DFT results

Task: estimate the r²SCAN+DMFT at 600 K result for CuCo2O4 (I41/amd) (double counting: following, kelvin: 600).
Answer: DMFT magnetic-ion character of the band-edge states (lesser of the two edge values, 0 if there is no gap or a broad band defines it) 17 %

Task: estimate the DFT (r2SCAN) result for orthorhombic PtRh3Co12 (Imm2).
Answer: mean atomic volume 11.7 Å^3/atom

Q: What does DFT (r2SCAN) give for monoclinic Cu2P4S11 (C2)?
A: The net magnetic moment μ is 0.00 Bohr magnetons per atom.

Task: estimate the DFT (r2SCAN) result for trigonal BiAuW5 (P3m1).
Answer: formation energy from the elements 0.06 eV atom⁻¹

Task: estimate the DFT (r2SCAN) result for CaMnSiO4F (P-1).
Answer: calculated E_gap 1.02 eV

Task: estimate the r²SCAN+U result for orthorhombic MnCo2O3 (Cmc21).
Answer: formation energy from the elements -1.47 eV atom⁻¹

Q: What does G0W0 from HSE06 give for Na3Cd4VS8 (P-4) (start: HSE06)?
A: The minimum direct G0W0 band gap (HSE06 starting point) is 2.42 eV and the G0W0 offset of the lowest direct gap above the band gap (HSE06 starting point) is 0.00 eV.

Task: estimate the DFT (r2SCAN) result for cubic IrMnCsH6 (P213).
Answer: calculated Eg^dir 2.65 eV

Task: estimate the r²SCAN+rVV10 result for triclinic GaSn2O6B (P-1).
Answer: mean atomic volume 11.6 Å^3/atom

Q: What does DFT (r2SCAN) give for Cs2KScF6 (Fm-3m)?
A: The formation energy from the elements is -3.60 eV atom⁻¹.

Q: What does DFT (r2SCAN) give for triclinic NbO5P (P-1)?
A: The net magnetic moment μ is 0.00 Bohr magnetons per atom.

Q: What does G0W0 from HSE06 give for cubic Fe2GeO4 (Fd-3m) (start: HSE06)?
A: The bandgap from single-shot GW on top of HSE06 is 2.55 eV, the smallest direct QP gap between same-spin bands from one-shot GW on HSE06 is 2.57 eV, the exchange splitting of the conduction band minimum from G0W0 on top of HSE06 is 0.00 eV and the valence band edge spin splitting (HSE06+G0W0) is 0.00 eV.
In the lab, it shows an optical gap of 2.3 eV (spinel, single crystal, approximate, optical absorption edge).

Task: estimate the r²SCAN+rVV10 result for MnP-type RhSb (no spin).
Answer: formation energy from the elements -0.53 eV atom⁻¹

Q: What does DFT (r2SCAN) give for rutile GeO2(100)?
A: The surface energy σ is 1.19 J/m².

Q: What does PBEsol+DMFT at 600 K with a fixed double counting give for orthorhombic MnMoZr (Imma) (double counting: fixed, kelvin: 600)?
A: The DMFT magnetic-ion character of the band-edge states (lesser of the two edge values, 0 if there is no gap or a broad band defines it) is 0.00 %.

Q: What does DFT (r2SCAN) give for monoclinic AlInO (P21/c)?
A: The crystal density is 5.49 g/cm³, the decomposition energy (negative if stable) is 91 meV atom⁻¹, the crystal binding energy relative to isolated atoms is 4.69 eV atom⁻¹ and the density of states at the Fermi level is 0.19 per eV per atom.

Task: estimate the DFT (r2SCAN) result for tetragonal Rb4SiO4 (I-4).
Answer: mean atomic volume 20.8 Å^3/atom

Task: estimate the DFT (r2SCAN) result for triclinic ScAsF8 (P-1).
Answer: calculated Eg^dir 6.29 eV

Q: What does DFT (r2SCAN) give for the (010) surface of Fe2MnSn (Cmcm)?
A: The surface energy σ is 1.09 J/m².

Task: estimate the hybrid DFT (HSE06) result for rhombohedral Mn2Ba3As2Te2 (R-3m).
Answer: calculated Eg^dir 1.85 eV, calculated band-gap energy (incl. SOC) 1.27 eV, crystal density 5.14 g/cm³ and decomposition energy (negative if stable) 77 meV atom⁻¹

Q: What does DFT (r2SCAN) give for monoclinic Pd8Mn (C2/m)?
A: The net magnetic moment μ is 0.75 Bohr magnetons per atom.

Q: What does r²SCAN+U+rVV10 give for the (11-20) facet of chlormanganokalite (MnK4Cl6)?
A: The ionization energy is 5.46 eV.

Task: estimate the DFT (r2SCAN) result for ThIr3B2 (P6/mmm) (remark: the magnetic order is undecided).
Answer: largest atomic magnetic moment 0.10 Bohr magnetons, saturation magnetic polarisation Js 0.00 T, magnitude of the spin polarization at the Fermi level 0.00 % and energetic preference for ferromagnetism over the lowest-lying alternative ordering -3 meV per magnetic atom

Task: estimate the DFT-PBEsol result for monoclinic Rh5Co3 (C2/m).
Answer: shear modulus 88 GPa and modulus of elasticity 238 GPa

Q: What does r²SCAN+DMFT at 600 K with a fixed double counting, paramagnetic give for rhombohedral ZnRu16V6Sc2Ge3Sb4 (R-3m) (double counting: fixed, bands: r2scan, kelvin: 600)?
A: The energy gap from paramagnetic DMFT is 0.0 eV, the DMFT long-time local moment along one axis in the paramagnetic state, maximum over sites is 0.80 Bohr magnetons and the largest unscreened (instantaneous) local moment along one axis within DMFT is 1.91 Bohr magnetons.

Task: estimate the DFT (r2SCAN) result for monoclinic NiAgSbXeF11 (C2/c).
Answer: net magnetic moment μ 0.00 Bohr magnetons per atom

Q: What does DFT (r2SCAN) give for triclinic AlHfC (P-1)?
A: The formation energy from the elements is -0.69 eV atom⁻¹.

Task: estimate the r²SCAN+rVV10 result for rhombohedral Ge2Te (R-3m).
Answer: mean atomic volume 26.0 Å^3/atom

Q: What does r²SCAN+U give for monoclinic ZrNi2ZnO5 (P21/c) (remark: the magnetic order is undecided)?
A: The net magnetic moment μ is 0.22 Bohr magnetons per atom.

Task: estimate the DFT (r2SCAN) result for tetragonal CuPdNi (I4mm).
Answer: shear modulus 60 GPa and modulus of elasticity 160 GPa

Q: What does DFT (r2SCAN) give for Gd2Mg2O5 (P-1)?
A: The mean atomic volume is 13.0 Å^3/atom.

Q: What does DFT (r2SCAN) give for hexagonal InY3N4 (P63/mmc)?
A: The net magnetic moment μ is 0.00 Bohr magnetons per atom.